DFT results

According to HSE06, MoW3Se12 (R-3) has a mixing energy relative to WSe₃ and MoSe₃ in the Im3̄ structure of 1.251 meV atom⁻¹.